Computed values

crystal; system; method; remark; result
reaction SiCl₂N(CH₃)₂(a) → SiClN(CH₃)₂(a) + Cl(a) on IrSi(011), Si termination, b < a < c axis convention; -; optB88-vdW//rev-vdW-DF2; not checked against measurements; reaction energy relative to isolated adsorbed species, without coadsorbate interactions -0.47 eV
layered hexagonal (held flat) Zn0.67Mg0.33O with Be on 8.33% of the cation sites; stress-free, one quasi-random Zn28Mg16Be4O48 cell; r2SCAN+rVV10; not checked against measurements; "unit-cell parameter a 3.370 angstrom; lattice constant c 4.388 angstrom"